1. α-quartz SiO2 [P3221], C on O's site next to interstitial Na, charge 0, spin 1/2, about C1 symmetry, nucleus: Si with 3 O at 1.61 to 1.64 Å and 1 C at 1.82 Å, 1.82 Å from the atom with the most spin: PBEsol on HSE06 geometries (remark: the isotropic part lacks core polarization) isotropic ²⁹Si hyperfine coupling a 38.2 MHz, axial ²⁹Si hyperfine coupling b (A∥ = a + 2b) -1.43 MHz
2. sinoite (disilicon dinitride oxide), Ni_Si center, charge +1, spin 5/2, about C1 symmetry, nucleus: Si with 1 O at 1.61 Å and 3 N at 1.71 to 1.76 Å, 3.12 Å from the atom with the most spin: HSE06 (remark: the isotropic part lacks core polarization) isotropic ²⁹Si hyperfine coupling a 4.30 MHz, axial ²⁹Si hyperfine coupling b (A∥ = a + 2b) -0.33 MHz
3. c-silicon, (Ga_Si + Au_Si) complex, charge +1, spin 1/2, about Cs symmetry, nucleus: Si with 4 Si at 2.36 Å, 3.78 Å from the atom with the most spin: r2SCAN on HSE06 geometries (remark: the isotropic part lacks core polarization) isotropic ²⁹Si hyperfine coupling a -11.5 MHz, axial ²⁹Si hyperfine coupling b (A∥ = a + 2b) -3.02 MHz
4. 4H-SiC [P63mc], Be on Si's site next to Sc on Si's site, 4H polytype, charge -2, spin 1/2, on the hexagonal site of Si and the quasi-cubic site of Si, about Cs symmetry, nucleus: Si with 4 C at 1.83 to 1.90 Å, 1.83 Å from the atom with the most spin, mean of 2 alike: PBEsol on HSE06 geometries (remark: the isotropic part lacks core polarization) isotropic ²⁹Si hyperfine coupling a 20.2 MHz, axial ²⁹Si hyperfine coupling b (A∥ = a + 2b) 0.02 MHz
5. HfSiO4 [I41/amd], La on Hf's site next to a vacancy of O, charge +2, spin 1/2, about C1 symmetry, nucleus: Si with 4 O at 1.61 to 1.65 Å, 2.88 Å from the atom with the most spin: DD-PBE0 on HSE06 geometries (remark: the defect's images may have set the spin's place; the isotropic part lacks core polarization) isotropic ²⁹Si hyperfine coupling a 11.6 MHz, axial ²⁹Si hyperfine coupling b (A∥ = a + 2b) -0.52 MHz
6. zinc-blende Si0.5Ge0.5, Ta_Si center, an ordered alloy, charge 0, spin 1/2, about D2d symmetry, nucleus: Si with 4 Ge at 2.40 Å, 3.95 Å from the atom with the most spin, mean of 4 alike: HSE06 (remark: the isotropic part lacks core polarization) isotropic ²⁹Si hyperfine coupling a -1.28 MHz, axial ²⁹Si hyperfine coupling b (A∥ = a + 2b) 0.25 MHz
7. β-silicon nitride [P63/m], Cd_Si center, charge -1, spin 1/2, about Cs symmetry, nucleus: Si with 4 N at 1.72 to 1.73 Å, 1.73 Å from the atom with the most spin, the lower in isotropic coupling's size of 2 such: r2SCAN on HSE06 geometries (remark: the isotropic part lacks core polarization) isotropic ²⁹Si hyperfine coupling a 27.4 MHz, axial ²⁹Si hyperfine coupling b (A∥ = a + 2b) 0.53 MHz
8. wurtzite AlN [P63mc], C on N's site next to Si on Al's site, charge +1, spin 1/2, about Cs symmetry, nucleus: Si with 3 N at 1.78 Å and 1 C at 1.82 Å, part of the defect, 1.82 Å from the atom with the most spin: r2SCAN on HSE06 geometries (remark: the isotropic part lacks core polarization) isotropic ²⁹Si hyperfine coupling a 28.0 MHz, axial ²⁹Si hyperfine coupling b (A∥ = a + 2b) -0.37 MHz
9. zinc-blende GaP [F-43m], Si on Ga's site next to a vacancy of P, charge +1, spin 1/2, about Cs symmetry, nucleus: Si with 3 P at 2.29 Å, part of the defect and with the most spin: DD-PBE0 on HSE06 geometries (remark: this charge is never the stable one; the isotropic part lacks core polarization) isotropic ²⁹Si hyperfine coupling a -579 MHz, axial ²⁹Si hyperfine coupling b (A∥ = a + 2b) -35.4 MHz
10. zinc-blende InP [F-43m], P on In's site next to Si on In's site, charge +2, spin 1/2, about Cs symmetry, nucleus: Si with 4 P at 2.28 to 2.30 Å, part of the defect, 2.28 Å from the atom with the most spin: r2SCAN on HSE06 geometries (remark: the isotropic part lacks core polarization) isotropic ²⁹Si hyperfine coupling a -23.9 MHz, axial ²⁹Si hyperfine coupling b (A∥ = a + 2b) -3.63 MHz
11. cubic yttria [Ia-3], (Si_Y + Si_Y) complex, charge +1, spin 1/2, on the Y site with 6 O at a mean 2.28 Å and the Y site with 6 O at a mean 2.28 Å, about C1 symmetry, nucleus: Si with 4 O at 1.65 to 1.70 Å, part of the defect, 3.63 Å from the atom with the most spin: PBEsol on HSE06 geometries (remark: this charge is never the stable one; the isotropic part lacks core polarization) isotropic ²⁹Si hyperfine coupling a -4.89 MHz, axial ²⁹Si hyperfine coupling b (A∥ = a + 2b) -0.17 MHz